a single Ru adatom on bare TiN(100); r2SCAN+rVV10; nearest-neighbour distance to N at the saddle point for the most facile hop: 2.19 Å; transition-state height above the clean surface's topmost atom, for the lowest-barrier hop: 1.57 Å; q_Bader at the saddle point of the easiest hop: -0.15 e; absolute Hirshfeld spin moment of the adatom at the saddle point of the easiest hop: 0.52 Bohr magnetons